Simulation summary

Q: What does PBEsol on HSE06 geometries give for a defect pair of a sulfur substitutional and a carbon substitutional in Si (silicon) (charge +1, spin 1/2, about C3v symmetry, nucleus: Si with 4 Si at 2.35 to 2.37 Å, 3.37 Å from the atom with the most spin, mean of 3 alike) (remark: sensitive to the k-mesh; rough, as it's sensitive to the k-mesh; the isotropic part lacks core polarization)?
A: The isotropic hyperfine interaction with the ²⁹Si nucleus is -14.1 MHz and the anisotropic part b of the silicon-29 hyperfine interaction (where A∥ = a + 2b) is -3.73 MHz.